Compound	Space group	System	Theory	Remark	Result
LiCaSb	Pnma	-	PBEsol	-	calculated smallest direct gap 0.506 eV
PdCu₃	I4/mmm	(100) facet, 7.4 Å thick film	HISS+SOC	-	density of states within about 0.2 eV of the Fermi level 0.212 states/eV per atom
MgLa2	Cmcm	(001) surface, 5.7 Å film	PBEsol	doubtful: the cells may differ in a second way, such as a distortion that only some of them made, so their differences needn't come from the stated change	work function 3.29 eV
TaPd₂	Immm	(010) facet, 7.7 Å thick film	PBEsol	-	surface energy 2.76 J/m2